Relaxed structures from a DFT study of an In vacancy near the interface of Al2O3 on cation-terminated In0.5Ga0.5As(001)

They can include metastable forms and reference structures, such as a clean host or a free molecule. Learned potentials proposed many of the starting structures, and made any amorphous part.

A periodic cell (Al58As48Ga28H2In27O98, charge -2, net moment 1 μB), relaxed in r2SCAN:
261
Lattice="11.849 0 0 0 11.7451 0 0.4268 0.5867 31.418" pbc="T T T"
In 6.66 5.71 0.014
Ga 2.169 2.999 0.215
Ga 9.121 3.239 0.204
O 7.916 10.589 0.168
In 11.304 6.466 0.322
In 0.436 11.728 0.328
In 6.179 0.051 0.537
Ga 2.926 9.093 0.9
Ga 8.956 9.236 0.932
As 7.716 1.792 1.7
As 4.675 4.895 1.666
As 10.42 4.568 1.832
As 1.55 7.369 1.802
As 7.532 7.467 1.842
As 4.422 10.611 2.012
As 10.51 10.669 2.028
As 1.306 1.734 2.077
In 6.052 3.245 3.167
Ga 8.957 5.982 3.214
Ga 2.952 0.402 3.276
Ga 2.973 5.978 3.314
In 5.993 8.986 3.345
Ga 9.144 0.454 3.357
In 0.151 9.012 3.371
As 1.532 4.324 4.44
As 10.55 2.071 4.548
As 7.691 10.544 4.648
As 4.461 1.774 4.688
As 10.33 7.497 4.712
As 4.332 7.554 4.741
As 7.607 4.619 4.776
As 1.72 10.557 4.783
In 11.859 0.381 6.047
In 0.193 5.959 6.009
In 6.042 0.234 6.108
Ga 9.043 3.117 6.145
Ga 3.016 3.254 6.075
Ga 9.008 9.048 6.129
In 5.998 6.116 6.169
Ga 3.034 9.068 6.217
As 1.707 1.725 7.593
As 7.617 1.701 7.636
As 4.398 4.645 7.632
As 10.365 4.656 7.615
As 1.655 7.538 7.599
As 7.618 7.607 7.622
As 4.442 10.539 7.639
As 10.359 10.556 7.582
Ga 9.014 6.132 9.045
In 11.922 9.051 9.031
Ga 8.985 0.231 9.067
Ga 3.049 0.27 9.056
In 6.02 3.189 9.071
In 11.955 3.178 9.063
Ga 3.05 6.122 9.062
In 6.022 9.063 9.097
As 7.636 4.681 10.539
As 1.669 10.527 10.522
As 4.415 1.732 10.559
As 10.356 1.704 10.561
As 1.676 4.684 10.557
As 4.425 7.561 10.562
As 10.353 7.587 10.566
As 7.629 10.521 10.576
Ga 3.015 9.034 11.945
In 11.946 0.235 12.037
In 6.058 0.298 12.004
Ga 3.044 3.221 11.978
Ga 9.005 3.217 11.984
In 6.058 6.13 12.045
Ga 8.975 9.029 12.015
In 11.951 6.136 12.057
As 4.403 10.501 13.351
As 1.664 1.805 13.471
As 7.643 1.806 13.486
As 10.369 4.637 13.541
As 4.425 4.65 13.485
As 1.678 7.639 13.546
As 10.323 10.48 13.497
As 7.662 7.574 13.574
Ga 3.082 12.012 14.735
Ga 9.002 0.29 14.879
Ga 3.066 6.12 14.921
In 5.997 9.132 14.878
In 5.983 3.19 14.994
In 11.945 3.209 15.084
Ga 9.026 6.059 15.053
In 11.82 8.989 15.05
As 1.616 10.704 16.209
As 4.502 1.475 16.333
As 7.468 10.764 16.302
As 4.507 7.566 16.381
As 10.375 1.585 16.498
As 7.651 4.54 16.532
As 1.779 4.71 16.483
As 10.388 7.44 16.681
Ga 2.912 9.062 17.404
Ga 8.771 9.121 17.493
Ga 3.083 2.922 17.627
In 6.429 6.452 17.789
In 0.438 0.499 18.012
Ga 8.888 2.831 17.999
O 1.546 8.005 18.162
In 6.097 0.408 18.265
In 0.497 6.195 18.287
O 7.397 8.169 18.397
O 1.637 2.135 18.596
O 7.862 1.508 18.934
O 4.351 3.343 18.952
H 9.658 3.701 19.03
O 2.835 10.034 19.093
O 8.771 10.178 19.124
O 3.396 6.035 19.517
O 4.359 0.715 19.615
Al 1.38 8.996 19.589
O 5.746 10.255 19.682
O 0.748 4.644 19.771
Al 4.606 4.852 19.789
O 6.098 5.843 19.797
Al 7.244 9.31 19.756
O 11.534 9.36 19.844
O 11.687 11.786 19.958
Al 1.179 2.976 20.075
Al 10.219 10.662 20.125
Al 4.066 10.8 20.146
O 11.822 6.984 20.484
Al 4.402 2.261 20.582
Al 8.039 1.494 20.751
O 11.5 2.523 20.84
O 6.303 2.227 20.908
Al 3.13 6.828 21
O 2.297 8.336 20.955
O 9.605 0.512 21.117
O 2.628 2.949 21.096
O 7.233 8.227 21.198
Al 0.489 5.534 21.254
Al 11.044 8.365 21.346
O 4.782 4.045 21.383
Al 6.234 6.731 21.361
O 9.629 9.565 21.416
O 8.6 3.114 21.514
Al 11.465 0.859 21.63
O 3.226 10.638 21.804
Al 6.742 3.709 21.92
O 7.376 11.946 21.928
Al 10.329 3.304 21.962
O 2.157 5.678 21.997
O 4.585 6.947 21.987
O 4.333 1.219 22.19
O 10.991 4.931 22.244
O 1.284 0.945 22.404
Al 3.105 4.098 22.442
O 6.96 5.46 22.368
O 9.933 7.414 22.475
Al 8.532 8.575 22.498
O 0.376 9.072 22.537
Al 2.194 9.267 22.471
Al 6.014 1.103 22.624
Al 9.02 11.509 22.805
Al 2.905 12.117 22.841
O 10.905 11.46 23.023
O 11.044 2.344 23.275
O 6.554 2.71 23.366
Al 10.31 6.055 23.504
O 1.643 3.764 23.616
O 2.922 8.124 23.637
O 4.196 4.767 23.708
O 8.592 9.985 23.668
Al 1.07 2.081 23.808
Al 3.846 6.581 23.815
O 7.643 7.714 23.834
Al 11.847 10.252 23.827
O 8.877 1.17 23.958
Al 7.29 6.02 24.059
O 1.837 10.363 24.068
O 8.978 5.201 24.249
O 6.2 0.474 24.393
O 2.83 1.301 24.382
O 11.791 6.383 24.442
Al 7.37 1.785 24.604
Al 1.219 5.129 24.736
O 5.331 6.85 24.718
Al 10.339 1.697 24.924
Al 2.446 9.006 25.102
Al 8.212 8.968 25.101
O 2.663 5.971 25.248
O 12.124 1.471 25.258
Al 5.074 4.644 25.252
O 6.826 4.803 25.251
O 11.063 9.595 25.253
O 6.391 9.576 25.392
O 9.513 7.595 25.545
Al 8.562 4.165 25.727
Al 11.443 7.803 25.709
O 10.27 3.375 25.794
Al 3.728 1.476 25.907
Al 5.437 8.187 25.897
Al 6.112 11.249 25.891
O 7.871 2.538 26.049
O 4.675 3.027 25.983
O 1.284 8.347 26.213
O 3.769 8.779 26.218
O 9.789 0.531 26.306
O 1.075 4.316 26.313
O 4.603 11.827 26.57
O 8.628 9.733 26.692
Al 10.322 10.536 26.733
Al 0.778 1.069 26.866
O 4.571 5.385 26.887
Al 2.66 5.137 27.029
Al 11.449 3.679 27.09
O 11.178 6.621 27.053
Al 9.413 6.688 27.06
O 6.612 7.493 27.069
O 12.137 11.199 27.098
O 2.428 1.521 27.153
O 6.981 12.084 27.231
O 8.747 5.085 27.253
Al 8.489 1.316 27.404
Al 2.639 8.122 27.616
Al 4.906 3.69 27.752
O 11.622 2.097 27.929
O 1.941 6.478 27.982
Al 7.65 8.874 28.036
Al 5.639 6.365 28.134
O 3.16 3.845 28.202
O 10.847 9.504 28.248
O 4.203 7.57 28.406
O 6.051 9.734 28.4
Al 5.455 12.127 28.412
O 4.95 2.128 28.523
O 8.727 2.705 28.512
O 6.292 4.657 28.477
Al 12.126 6.246 28.469
O 8.89 7.507 28.462
O 11.693 4.542 28.645
Al 8.035 4.267 28.743
O 2.015 9.551 28.694
Al 0.419 10.429 28.658
Al 3.12 1.999 28.777
O 9.297 12.089 28.864
O 3.722 11.943 29.184
Al 10.667 1.358 29.304
Al 5.223 8.591 29.432
Al 10.007 8.506 29.488
O 8.443 9.546 29.502
O 6.239 7.158 29.734
O 11.452 7.236 29.684
Al 3.054 10.501 29.815
Al 8.125 11.198 29.841
O 11.89 11.803 29.773
O 6.555 12.032 29.87
O 1.873 2.356 30.037
Al 0.503 3.563 29.991
O 8.366 4.805 30.433
O 10.859 2.673 30.552
O 4.218 9.396 30.589
O 1.245 4.731 31.038
O 10.41 8.8 31.21
H 4.086 3.945 31.293
O 2.15 10.723 31.293

A periodic cell (Al58As48Ga28H2In27O98, charge -3), relaxed in r2SCAN:
261
Lattice="11.849 0 0 0 11.7451 0 0.4268 0.5867 31.418" pbc="T T T"
In 0.456 0.078 0.07
Ga 9.076 3.129 0.132
O 0.635 4.066 0.068
In 6.515 5.61 0.075
O 7.872 10.596 0.154
In 11.33 6.593 0.308
In 6.151 0.08 0.507
Ga 2.9 9.145 0.868
Ga 8.989 9.297 0.886
H 2.83 2.079 1.051
As 4.431 4.557 1.365
As 7.703 1.791 1.7
As 10.165 4.731 1.741
As 1.577 7.396 1.78
As 7.576 7.472 1.751
As 1.682 1.539 1.879
Ga 0.541 3.71 1.93
As 10.583 10.777 1.904
As 4.416 10.613 2.011
In 5.992 3.326 3.042
Ga 3.256 5.986 3.062
Ga 9.157 0.441 3.304
Ga 8.854 6.102 3.345
In 6.048 8.97 3.275
In 0.142 9.068 3.273
Ga 3.044 0.262 3.504
As 1.647 4.516 4.248
As 10.559 2.043 4.483
As 7.705 10.549 4.582
As 4.535 1.784 4.663
As 7.55 4.59 4.746
As 4.374 7.555 4.658
As 10.334 7.58 4.669
As 1.668 10.499 4.833
In 0.164 5.99 5.911
Ga 2.985 3.181 5.963
In 6.086 0.215 6.093
In 11.817 0.379 6.059
Ga 9.06 3.123 6.081
Ga 8.982 9.076 6.116
In 5.977 6.114 6.16
Ga 3.06 9.01 6.189
As 1.689 1.731 7.53
As 4.332 4.614 7.527
As 10.391 4.65 7.522
As 1.655 7.492 7.524
As 7.646 1.704 7.567
As 7.612 7.606 7.577
As 4.463 10.511 7.569
As 10.34 10.542 7.563
Ga 8.97 0.231 9.047
Ga 3.073 0.258 8.99
In 6.002 3.176 8.989
In 11.947 3.181 9.04
Ga 3.031 6.086 9.02
Ga 9.024 6.12 8.987
In 11.926 9.014 8.986
In 6.018 9.047 9.09
As 7.635 4.657 10.436
As 1.699 10.499 10.413
As 4.431 1.712 10.49
As 10.337 1.696 10.497
As 1.671 4.674 10.518
As 4.413 7.519 10.497
As 10.354 7.558 10.508
As 7.622 10.518 10.539
Ga 3.06 3.206 11.936
Ga 8.981 3.202 11.949
Ga 3.023 9.016 11.904
In 11.949 11.934 11.922
In 6.052 0.283 12.005
In 6.069 6.093 11.983
In 11.941 6.117 12.05
Ga 8.971 9.007 11.982
As 1.635 1.764 13.327
As 4.395 10.471 13.317
As 4.462 4.619 13.435
As 10.371 10.45 13.4
As 7.641 1.796 13.461
As 10.349 4.613 13.497
As 1.67 7.636 13.502
As 7.633 7.553 13.499
Ga 3.047 0.279 14.665
Ga 9.043 11.983 14.817
Ga 3.107 6.125 14.859
In 6.028 9.146 14.882
In 5.948 3.125 15.035
In 11.959 3.133 14.988
Ga 8.984 6.054 15.008
In 11.793 8.971 15.045
As 1.613 10.67 16.173
As 7.524 10.773 16.243
As 4.477 1.353 16.297
As 1.865 4.592 16.333
As 10.438 1.556 16.434
As 4.46 7.595 16.368
As 7.644 4.556 16.498
As 10.328 7.421 16.65
Ga 2.788 9.009 17.485
Ga 8.707 9.14 17.53
Ga 3.113 2.813 17.601
In 6.382 6.455 17.767
In 0.493 0.445 18.023
Ga 9.147 3.005 17.969
In 0.461 6.005 18.012
O 1.465 7.844 18.174
In 6.204 0.525 18.419
O 7.303 8.194 18.385
O 1.591 2.179 18.564
H 10.066 4.077 18.659
O 4.34 3.298 18.947
O 8.259 1.794 19
O 2.594 9.948 19.125
O 8.664 10.165 19.192
O 3.469 6.032 19.529
O 4.072 0.664 19.712
O 0.758 4.723 19.736
Al 1.189 8.697 19.685
Al 4.636 4.806 19.78
O 6.134 5.801 19.794
Al 7.077 9.306 19.776
O 11.389 9.351 19.836
O 5.474 9.972 19.879
O 11.653 11.787 19.94
Al 1.169 3.034 20.046
Al 3.884 10.72 20.144
Al 10.149 10.689 20.126
Al 4.34 2.205 20.574
O 11.97 7.165 20.596
Al 8.129 1.559 20.748
O 11.509 2.555 20.839
O 6.328 2.198 20.878
Al 3.208 6.838 21.004
O 2.361 8.33 21.007
O 2.602 2.99 21.093
O 9.648 0.544 21.167
Al 0.554 5.626 21.219
O 7.267 8.199 21.208
Al 6.259 6.715 21.349
O 4.8 4.021 21.384
Al 10.992 8.45 21.412
O 9.602 9.684 21.531
Al 11.474 0.864 21.6
O 8.626 3.176 21.55
Al 6.741 3.702 21.893
O 3.155 10.659 21.871
O 7.423 11.961 21.924
Al 10.359 3.357 21.961
O 2.21 5.692 21.999
O 4.633 6.946 22.03
O 4.346 1.278 22.233
O 11.034 4.999 22.186
O 1.273 0.983 22.402
Al 3.124 4.104 22.443
O 6.985 5.449 22.363
O 9.905 7.453 22.495
Al 8.488 8.609 22.529
O 0.366 9.139 22.548
Al 2.185 9.273 22.505
Al 6.044 1.11 22.576
Al 2.907 0.429 22.816
Al 9.041 11.49 22.807
O 10.922 11.52 23.1
O 11.049 2.441 23.311
O 6.572 2.716 23.35
Al 10.344 6.067 23.47
O 1.654 3.787 23.637
O 4.201 4.776 23.718
O 2.902 8.115 23.68
O 8.547 9.997 23.733
Al 1.053 2.111 23.802
Al 3.841 6.582 23.801
O 7.616 7.702 23.869
Al 11.853 10.284 23.872
O 8.888 1.183 23.963
Al 7.368 5.983 24.029
O 9.032 5.191 24.244
O 1.805 10.342 24.161
O 6.212 0.479 24.384
O 2.814 1.323 24.381
O 11.792 6.389 24.459
Al 7.377 1.793 24.586
Al 1.219 5.126 24.763
O 5.266 6.816 24.802
Al 10.349 1.706 24.909
Al 2.413 8.985 25.143
Al 8.176 8.956 25.133
O 12.122 1.475 25.251
Al 5.078 4.735 25.273
O 6.853 4.823 25.255
O 2.664 5.95 25.299
O 11.038 9.565 25.26
O 6.351 9.567 25.434
O 9.491 7.584 25.592
Al 8.583 4.154 25.73
Al 11.419 7.78 25.735
O 10.273 3.377 25.846
Al 3.714 1.515 25.893
Al 5.402 8.176 25.937
Al 6.096 11.264 25.87
O 4.655 3.078 26.004
O 7.86 2.534 26.063
O 9.778 0.513 26.299
O 1.256 8.307 26.261
O 3.737 8.778 26.27
O 1.062 4.327 26.353
O 4.599 11.866 26.566
O 8.601 9.723 26.72
Al 10.3 10.519 26.706
Al 0.767 1.064 26.852
O 4.565 5.392 26.956
O 2.414 1.539 27.147
Al 2.648 5.131 27.057
O 11.156 6.543 27.073
Al 9.392 6.661 27.084
O 6.591 7.491 27.113
O 12.138 11.183 27.06
Al 11.462 3.68 27.154
O 6.961 12.082 27.238
O 8.735 5.057 27.278
Al 8.484 1.295 27.378
Al 2.624 8.103 27.641
Al 4.881 3.695 27.771
O 11.578 2.071 27.894
O 1.937 6.466 28.037
Al 7.639 8.854 28.056
Al 5.631 6.353 28.176
O 10.838 9.468 28.212
O 3.133 3.85 28.259
Al 5.423 12.154 28.386
O 8.817 2.68 28.538
O 6.296 4.63 28.508
Al 12.12 6.215 28.482
O 8.878 7.485 28.485
O 4.189 7.572 28.452
O 6.067 9.725 28.461
O 4.919 2.141 28.555
Al 0.391 10.418 28.614
Al 8.038 4.231 28.747
O 1.984 9.534 28.705
Al 3.071 2.005 28.788
O 11.827 4.497 28.773
O 9.247 12.068 28.85
Al 10.582 1.415 29.246
O 3.706 11.932 29.157
Al 10 8.505 29.472
Al 5.223 8.578 29.464
O 8.447 9.528 29.526
O 11.425 7.207 29.688
O 11.789 11.782 29.702
O 6.227 7.139 29.777
Al 3.049 10.49 29.775
Al 8.075 11.179 29.814
O 6.518 12.046 29.864
O 1.762 2.217 30
Al 0.625 3.564 30.192
O 8.359 4.754 30.444
O 10.877 2.648 30.603
O 4.206 9.408 30.598
O 10.469 8.869 31.174
O 2.143 10.767 31.248

A periodic cell (Al58As48Ga28H2In27O98, charge -3), relaxed in r2SCAN:
261
Lattice="11.849 0 0 0 11.7451 0 0.4268 0.5867 31.418" pbc="T T T"
In 6.456 5.635 0.108
Ga 9.101 3.268 0.187
O 7.892 10.617 0.181
In 0.662 0.143 0.266
In 11.138 6.664 0.388
In 6.153 0.076 0.55
H 1.104 3.627 0.584
Ga 2.943 9.103 0.906
Ga 8.95 9.31 0.984
As 4.399 4.471 1.454
As 7.739 1.798 1.698
As 10.408 4.624 1.802
As 1.566 7.339 1.763
As 7.522 7.482 1.783
As 10.6 10.742 1.942
As 4.42 10.618 2.044
As 1.335 1.801 2.146
In 6.005 3.208 3.131
Ga 3.085 5.838 3.187
Ga 8.911 6.012 3.195
Ga 2.897 0.425 3.273
Ga 9.206 0.442 3.326
In 0.139 9.04 3.336
In 6.011 8.963 3.337
As 1.559 4.319 4.425
As 10.615 2.073 4.499
As 7.712 10.545 4.625
As 4.464 1.734 4.699
As 7.58 4.597 4.726
As 4.327 7.495 4.684
As 10.337 7.494 4.68
As 1.744 10.508 4.781
In 11.888 0.36 5.999
In 0.205 5.95 5.971
In 6.058 0.208 6.101
Ga 9.056 3.101 6.075
Ga 3.032 3.235 6.056
In 5.999 6.103 6.136
Ga 9.017 9.044 6.1
Ga 3.042 8.995 6.184
As 1.715 1.705 7.575
As 7.639 1.691 7.609
As 4.41 4.631 7.62
As 10.362 4.646 7.578
As 1.66 7.506 7.594
As 7.626 7.591 7.597
As 4.446 10.493 7.613
As 10.373 10.553 7.557
Ga 3.061 0.24 9.023
Ga 8.995 0.221 9.04
In 6.035 3.168 9.043
In 11.951 3.164 9.024
Ga 9.021 6.117 9.016
In 11.931 9.04 9.001
Ga 3.055 6.095 9.05
In 6.03 9.04 9.076
As 4.423 1.712 10.534
As 10.362 1.692 10.546
As 1.675 4.658 10.541
As 7.644 4.666 10.522
As 10.358 7.576 10.544
As 1.676 10.51 10.507
As 4.43 7.542 10.553
As 7.637 10.506 10.556
Ga 3.019 9.017 11.929
In 6.064 0.281 11.979
Ga 3.047 3.197 11.954
Ga 9.01 3.203 11.965
In 6.064 6.111 12.028
In 11.953 6.12 12.032
Ga 8.979 9.015 11.993
In 11.952 11.966 12.016
As 4.407 10.488 13.338
As 1.67 1.788 13.46
As 7.644 1.79 13.472
As 4.426 4.632 13.472
As 10.371 4.626 13.529
As 1.679 7.62 13.534
As 10.326 10.466 13.483
As 7.668 7.559 13.56
Ga 3.085 11.995 14.723
Ga 3.067 6.101 14.907
In 6 9.114 14.858
Ga 9.002 12.019 14.863
In 5.984 3.172 14.98
Ga 9.026 6.044 15.04
In 11.819 8.971 15.034
In 11.947 3.194 15.063
As 1.615 10.689 16.198
As 4.496 1.465 16.328
As 7.465 10.749 16.29
As 4.508 7.553 16.371
As 10.372 1.576 16.486
As 7.648 4.525 16.526
As 1.776 4.694 16.476
As 10.385 7.427 16.674
Ga 2.911 9.048 17.393
Ga 8.766 9.108 17.481
Ga 3.079 2.912 17.624
In 6.425 6.436 17.782
In 0.435 0.492 17.993
Ga 8.884 2.822 17.986
O 1.549 7.991 18.157
In 6.095 0.401 18.25
In 0.49 6.183 18.274
O 7.395 8.154 18.392
O 1.635 2.123 18.601
O 7.857 1.502 18.928
O 4.343 3.337 18.954
H 9.66 3.684 19.022
O 2.832 10.026 19.084
O 8.763 10.169 19.113
O 3.391 6.029 19.518
O 4.357 0.709 19.613
Al 1.378 8.988 19.577
Al 7.238 9.3 19.746
O 5.739 10.243 19.679
O 0.74 4.632 19.77
Al 4.601 4.846 19.79
O 6.093 5.834 19.798
O 11.532 9.351 19.834
O 11.682 11.776 19.941
Al 1.175 2.967 20.077
Al 10.212 10.649 20.11
Al 4.061 10.794 20.137
O 11.814 6.975 20.479
Al 4.399 2.256 20.58
Al 8.034 1.493 20.742
O 11.496 2.513 20.848
O 6.298 2.23 20.902
O 2.291 8.331 20.947
Al 3.123 6.823 20.999
O 9.6 0.504 21.101
O 2.622 2.944 21.101
Al 0.48 5.527 21.25
O 7.226 8.22 21.192
Al 11.039 8.354 21.336
O 4.774 4.042 21.387
Al 6.225 6.726 21.361
O 9.623 9.548 21.398
O 8.597 3.11 21.512
Al 11.464 0.84 21.604
O 3.214 10.639 21.794
Al 6.736 3.708 21.918
O 7.374 11.951 21.923
Al 10.324 3.297 21.969
O 2.147 5.673 21.994
O 4.577 6.945 21.986
O 4.331 1.213 22.186
O 10.98 4.928 22.24
O 1.272 0.946 22.397
Al 3.097 4.096 22.447
O 6.953 5.457 22.371
O 9.928 7.407 22.475
Al 8.527 8.567 22.488
O 0.368 9.065 22.526
Al 2.184 9.267 22.46
Al 6.012 1.101 22.623
Al 9.019 11.513 22.797
Al 2.895 12.121 22.832
O 10.903 11.453 22.995
O 11.035 2.37 23.302
O 6.551 2.709 23.362
Al 10.299 6.047 23.505
O 1.634 3.766 23.622
O 2.904 8.122 23.627
O 8.587 9.983 23.649
O 4.184 4.77 23.715
Al 1.052 2.081 23.806
Al 3.832 6.583 23.821
O 7.637 7.711 23.828
Al 11.836 10.248 23.812
O 8.891 1.166 23.953
Al 7.279 6.019 24.065
O 1.823 10.363 24.054
O 8.967 5.2 24.26
O 6.213 0.472 24.383
O 2.823 1.307 24.369
O 11.776 6.375 24.449
Al 7.383 1.783 24.59
Al 1.208 5.126 24.746
O 5.315 6.861 24.721
Al 10.33 1.724 24.953
Al 2.422 9.006 25.089
Al 8.199 8.973 25.088
O 11.054 9.594 25.237
O 12.116 1.468 25.259
Al 5.058 4.648 25.265
O 6.81 4.809 25.262
O 2.646 5.982 25.251
O 6.38 9.58 25.378
O 9.504 7.6 25.548
Al 11.421 7.797 25.713
O 10.279 3.406 25.838
Al 8.557 4.174 25.754
Al 3.719 1.479 25.897
Al 5.419 8.201 25.9
Al 6.116 11.256 25.887
O 7.888 2.539 26.025
O 4.649 3.038 25.996
O 1.265 8.34 26.205
O 3.747 8.798 26.199
O 9.782 0.541 26.314
O 1.077 4.321 26.328
O 4.603 11.834 26.544
O 8.617 9.754 26.663
Al 10.32 10.545 26.713
Al 0.77 1.072 26.87
O 4.541 5.387 26.892
Al 2.641 5.144 27.047
O 2.423 1.531 27.133
Al 11.466 3.692 27.142
O 11.151 6.594 27.062
Al 9.381 6.701 27.067
O 6.602 7.503 27.059
O 12.143 11.195 27.084
O 6.982 12.092 27.228
O 8.709 5.107 27.274
Al 8.486 1.337 27.425
Al 2.627 8.137 27.601
Al 4.873 3.693 27.774
O 11.591 2.087 27.921
O 1.918 6.497 27.998
Al 7.633 8.914 28.013
Al 5.629 6.378 28.134
O 10.839 9.5 28.211
O 3.134 3.869 28.259
O 8.863 7.548 28.448
O 4.199 7.594 28.366
O 6.025 9.75 28.367
Al 5.458 12.119 28.411
O 4.924 2.122 28.523
O 8.617 2.734 28.506
O 6.243 4.672 28.495
Al 12.095 6.272 28.489
Al 0.413 10.418 28.647
O 11.82 4.538 28.715
O 2.005 9.535 28.688
Al 3.103 1.949 28.781
Al 7.983 4.295 28.775
O 9.31 12.145 28.895
O 3.73 11.902 29.147
Al 10.743 1.316 29.35
Al 5.225 8.598 29.417
Al 9.965 8.552 29.467
O 8.426 9.607 29.46
O 6.216 7.16 29.735
O 11.407 7.253 29.703
Al 3.056 10.477 29.807
O 11.904 11.746 29.783
O 1.786 2.175 29.931
Al 8.131 11.247 29.858
O 6.546 12.047 29.87
Al 0.612 3.476 30.028
O 8.333 4.821 30.45
O 10.904 2.681 30.555
O 4.224 9.383 30.581
Ga 3.053 5.912 30.926
O 1.343 4.667 31.144
O 10.37 8.907 31.172
O 2.178 10.729 31.288
